Calculated properties

[r2SCAN+rVV10] LaScGe (space group I4/mmm): volume per atom = 25.8 A^3/atom